Simulation summary

formula & case & functional & remark & result \\
\hline
amorphous In-Ga-Zn oxide (In:Ga:Zn = 3:2:1) & O atom (bonded to 2 In and 2 Ga at 1.94 to 2.27 Å), defect-free, quenched sample 4 & HSE06 on r2SCAN geometries & such values missed their lab check; a learned potential made the glass & ¹⁷O C_Q 1.89 MHz \\
amorphous 5:1:3 indium-gallium-zinc oxide & O atom (bonded to 3 In; 2.70 Å from the defect) at an O vacancy holding two H (charge 0; as two H on metals; the missing O was bonded to 2 In and 2 Zn; nearest metals In at 2.1 Å, Zn at 2.3 Å, In at 2.4 Å, Zn at 2.6 Å and Zn at 3.7 Å) & r2SCAN & such values missed their lab check; a learned potential made the glass & ¹⁷O C_Q 4.92 MHz; EFG asymmetry parameter η 0.31 \\
InGaZnO4 in the amorphous phase & O atom (bonded to 1 In and 2 Ga; 3.04 Å from the defect) at an O vacancy with one H 2.3 Å away (charge -1; as H on metal; the missing O was bonded to 3 In and 1 Ga; the metals nearest to the vacant site are In at 1.9 Å, In at 1.9 Å, Ga at 2.1 Å, In at 2.6 Å and Ga at 3.6 Å) & r2SCAN & such values missed their lab check; a learned potential made the glass; it may ionize in a larger cell; metals trap two of the electrons, and in HSE06 such forms are almost never as stable as charge +1 & ¹⁷O C_Q 5.88 MHz; EFG asymmetry parameter η 0.75 \\
amorphous In-Ga-Zn oxide (In:Ga:Zn = 10:1:1) & O atom (bonded to 3 In and 1 Zn; 3.14 Å from the defect) at an O vacancy holding one H (charge -1; as H on metal; the missing O was bonded to 4 In; nearest metals In at 2.0 Å, In at 2.0 Å, In at 2.5 Å, In at 2.5 Å and Zn at 3.4 Å) & LAK on r2SCAN geometries & such values missed their lab check; a learned potential made the glass; it may ionize in a larger cell; metals trap two of the electrons, and in HSE06 such forms are almost never as stable as charge +1 & ¹⁷O C_Q 1.93 MHz \\
amorphous In-Zn oxide (In:Zn = 5:1) & O atom (bonded to 3 In at 2.06 to 2.17 Å), defect-free, quenched sample 5 & r2SCAN & such values missed their lab check; a learned potential made the glass & ¹⁷O C_Q 5.30 MHz; EFG asymmetry parameter η 0.58 \\
amorphous oxide of In and Ga in the atomic ratio 1:1 & O atom (bonded to 1 In and 3 Ga at 1.89 to 2.43 Å), pristine, quenched model 5 & r2SCAN & such values missed their lab check; a learned potential made the glass & ¹⁷O C_Q -2.59 MHz; EFG asymmetry parameter η 0.20 \\
amorphous Ga-Zn oxide (Ga:Zn = 1:1) & O atom (bonded to 1 Ga and 2 Zn; 3.48 Å from the defect) at an O vacancy (charge +2; the missing O was bonded to 2 Ga and 1 Zn; nearest metals Ga at 2.0 Å, Ga at 2.1 Å, Zn at 2.1 Å, Ga at 2.2 Å and Ga at 3.2 Å) & LAK on r2SCAN geometries & such values missed their lab check; a learned potential made the glass; includes a lasting rearrangement of the glass & ¹⁷O C_Q 5.60 MHz \\
amorphous 1:2:1 indium-gallium-zinc oxide & O atom (bonded to 2 Ga and 1 Zn; 3.01 Å from the defect) at an O vacancy holding two H (charge +2; as one H on metal and a hydroxyl; the missing O was bonded to 1 In, 1 Ga and 1 Zn; nearest metals Zn at 1.9 Å, Ga at 2.1 Å, In at 2.9 Å, Ga at 3.3 Å and Ga at 3.3 Å) & HSE06 on r2SCAN geometries & such values missed their lab check; a learned potential made the glass & ¹⁷O C_Q 5.24 MHz \\
amorphous oxide of In and Zn in the atomic ratio 1:3 & O atom (bonded to 4 Zn; 2.89 Å from the defect) at an O vacancy holding two H (charge 0; as two H on metals; the missing O was bonded to 4 Zn; nearest metals Zn at 1.7 Å, Zn at 2.0 Å, Zn at 2.5 Å, Zn at 3.1 Å and Zn at 3.4 Å) & LAK on r2SCAN geometries & such values missed their lab check; a learned potential made the glass; includes a lasting rearrangement of the glass & ¹⁷O C_Q 1.65 MHz \\
amorphous In-Ga-Zn oxide (In:Ga:Zn = 2:1:2) & O atom (bonded to 2 In and 1 Ga; 2.15 Å from the defect) at interstitial H (charge +1; as a hydroxyl; nearest metals Ga at 2.4 Å, Zn at 2.4 Å, Ga at 2.9 Å, Zn at 3.0 Å and In at 3.3 Å) & HSE06 on r2SCAN geometries & such values missed their lab check; a learned potential made the glass & ¹⁷O C_Q 5.02 MHz \\
amorphous oxide of In and Zn in the atomic ratio 1:2 & O atom (bonded to 2 In and 2 Zn; 2.68 Å from the defect) at an O vacancy holding one H (charge +1; as H on metal; the missing O was bonded to 2 In and 2 Zn; nearest metals Zn at 1.9 Å, In at 2.3 Å, Zn at 2.6 Å, In at 2.7 Å and Zn at 3.1 Å) & LAK on r2SCAN geometries & such values missed their lab check; a learned potential made the glass & ¹⁷O C_Q -1.55 MHz \\
amorphous In2O3 & O atom (bonded to 3 In; 3.96 Å from the defect) at interstitial H (charge +1; as a hydroxyl; nearest metals In at 2.6 Å, In at 2.6 Å, In at 2.6 Å, In at 2.7 Å and In at 2.8 Å) & LAK on r2SCAN geometries & such values missed their lab check; a learned potential made the glass & ¹⁷O C_Q 4.85 MHz \\
amorphous oxide of In and Ga in the atomic ratio 1:2 & O atom (bonded to 2 In and 1 Ga; 3.61 Å from the defect) at interstitial H (charge -1; as H on metal; nearest metals Ga at 1.6 Å, Ga at 1.8 Å, Ga at 2.9 Å, Ga at 3.1 Å and In at 3.2 Å) & r2SCAN & such values missed their lab check; a learned potential made the glass; usually not the lowest form at this charge; includes a lasting rearrangement of the glass & ¹⁷O C_Q 5.23 MHz; EFG asymmetry parameter η 0.20 \\
amorphous 1:1:4 indium-gallium-zinc oxide & O atom (bonded to 4 Zn; 2.97 Å from the defect) at interstitial H (charge -1; as a hydroxyl; nearest metals Zn at 2.5 Å, Zn at 2.5 Å, Zn at 2.5 Å, Zn at 2.8 Å and Ga at 3.2 Å) & LAK on r2SCAN geometries & such values missed their lab check; a learned potential made the glass; it may ionize in a larger cell; metals trap two of the electrons, and in HSE06 such forms are almost never as stable as charge +1 & ¹⁷O C_Q 3.33 MHz \\
amorphous In-Ga-Zn oxide (In:Ga:Zn = 1:3:6) & O atom (bonded to 1 Ga and 3 Zn; 2.88 Å from the defect) at an O vacancy (charge +2; the missing O was bonded to 1 Ga and 3 Zn; nearest metals Zn at 2.3 Å, Zn at 2.5 Å, Zn at 2.6 Å, Ga at 2.8 Å and Zn at 3.2 Å) & HSE06 on r2SCAN geometries & such values missed their lab check; a learned potential made the glass; includes a lasting rearrangement of the glass & ¹⁷O C_Q -1.30 MHz \\
amorphous oxide of In and Ga in the atomic ratio 3:1 & O atom (bonded to 2 In and 2 Ga; 3.77 Å from the defect) at interstitial H (charge -1; as a hydroxyl; nearest metals Ga at 2.3 Å, In at 2.4 Å, Ga at 2.6 Å, In at 2.6 Å and In at 3.4 Å) & HSE06 on r2SCAN geometries & such values missed their lab check; a learned potential made the glass; it may ionize in a larger cell; metals trap two of the electrons, and in HSE06 such forms are almost never as stable as charge +1 & ¹⁷O C_Q 3.27 MHz \\